Simulation summary

Q: What does transition-state theory on ωB97M-V//r²SCAN+rVV10 give for the reaction MoO2Cl2 → MoO2Cl* + Cl* at a full inhibitor layer of (dimethylamino)trimethylsilane (bound by SiMe3(NMe2) + H* → SiC3H9* + C2H7N; 3.1 per nm²) on HfO2(-111) (monoclinic, hydroxylated, terminal OH 2.3/nm², bridging OH 2.3/nm²) (at a gas pressure of 10 Pa, in a 1.31 nm² simulation cell) (remark: not checked against measurements; from a constrained structure, not a true saddle; in the adsorbed product the ligand only bridges to the surface; the product can fall back, so it assumes a further step that takes 1 s; the top may be a constrained point on the way into the layer; the top of the way in, as none of the reaction's own was located; with estimated vibrations)?
A: The log10(net TOF / s⁻¹) at 250 °C, without competing reactions is -5.7, the log10(net TOF / s⁻¹) at 400 °C, without competing reactions is -7.3 and the log10(net TOF / s⁻¹) at 550 °C, without competing reactions is -8.3.

Q: What does transition-state theory on r²SCAN+rVV10 give for the reaction [C4H12NSi]* + RuCpEt(CO)2 → [C4H12NSi]Ru(C5H5)Et(CO)* + CO (RuCpEt(CO)2 = dicarbonyl(cyclopentadienyl)(ethyl)ruthenium) at a full inhibitor layer of bis(dimethylamino)dimethylsilane (bound by SiMe2(NMe2)2 + H* → SiC4H12N* + C2H7N; 2.1 per nm²) on a-SiO2 (4.1 OH/nm²) (at a gas pressure of 10 Pa, in a 1.45 nm² simulation cell) (remark: not checked against measurements; from a constrained structure, not a true saddle; one patch of a glass that a learned potential made; the slab has a lower form; with estimated vibrations)?
A: The log10(net TOF / s⁻¹) at 150 °C, without competing reactions is -22.9, the log10(net TOF / s⁻¹) at 250 °C, without competing reactions is -18.7 and the log10(net TOF / s⁻¹) at 350 °C, without competing reactions is -15.9.

Task: estimate the transition-state theory on r²SCAN+rVV10 result for the reaction SiH2(NEt2)2 → SiH2(NEt2)* + NEt2* (SiH2(NEt2)2 = bis(diethylamino)silane) at a full inhibitor layer of aniline (bound by aniline → C6H6N* + ½ H2; 2.7 per nm²) on clean W(110) (at a gas pressure of 10 Pa, in a 1.48 nm² simulation cell) (remark: not checked against measurements; the inhibitors move aside, over an unknown barrier; the product can fall back, so it assumes a further step that takes 1 s; with estimated vibrations).
Answer: log10(net TOF / s⁻¹) at 150 °C, without competing reactions -26.5, log10(net TOF / s⁻¹) at 250 °C, without competing reactions -24.7 and log10(net TOF / s⁻¹) at 350 °C, without competing reactions -23.4

Task: estimate the transition-state theory on r²SCAN+rVV10 result for the reaction Ru(PhEt)(Et-chd) → C16H21Ru* + H* (by C-H scission; Ru(PhEt)(Et-chd) = (1-ethyl-1,4-cyclohexadiene)(ethylbenzene)ruthenium) on O-terminated TiN(111) with 1 ML O on the sites of the next N layer and H on 1/3 of the O atoms (at a gas pressure of 10 Pa, in a 0.93 nm² simulation cell) (remark: this method missed its lab check on sticking probabilities; crowded by its periodic images; the product can fall back, so it assumes a further step that takes 1 s; with estimated vibrations).
Answer: log10(net TOF / s⁻¹) at 150 °C, without competing reactions -33.0, log10(net TOF / s⁻¹) at 250 °C, without competing reactions -29.1, log10(net TOF / s⁻¹) at 350 °C, without competing reactions -27.2 and log10(net TOF / s⁻¹) at 450 °C, without competing reactions -25.8

Task: estimate the transition-state theory on optB88-vdW//r²SCAN+rVV10 result for the reaction SiH3(NSi2H6) → SiH2(NSi2H6)* + H* at a full inhibitor layer of butanethiol (bound by BuSH → C4H9S* + ½ H2; 6.1 per nm²) on clean Cu(111) (at a gas pressure of 10 Pa, in a 1.48 nm² simulation cell) (remark: not checked against measurements; a surface atom is drawn up, over an unknown barrier; from a constrained structure, not a true saddle; the final products' energy is unknown; with estimated vibrations).
Answer: log10(net TOF / s⁻¹) at 150 °C, without competing reactions -30.4, log10(net TOF / s⁻¹) at 250 °C, without competing reactions -25.0 and log10(net TOF / s⁻¹) at 350 °C, without competing reactions -21.3

Task: estimate the transition-state theory on rev-vdW-DF2//r²SCAN+rVV10 result for the reaction C11H19O2* + H2 → Hthd + H* at a full inhibitor layer of 2,2,6,6-tetramethyl-3,5-heptanedione (enol) (bound by Hthd → C11H19O2* + ½ H2; 1.9 per nm²) on clean Ru(0001) (at a gas pressure of 10 Pa, in a 1.57 nm² simulation cell) (remark: r2SCAN+rVV10 missed its lab check on layers' densities and losses; a barrierless path may exist; the loss may only thin the layer).
Answer: log10(net TOF / s⁻¹) at 150 °C, without competing reactions 1.9, log10(net TOF / s⁻¹) at 250 °C, without competing reactions 1.8, log10(net TOF / s⁻¹) at 350 °C, without competing reactions 1.8 and log10(net TOF / s⁻¹) at 450 °C, without competing reactions 1.8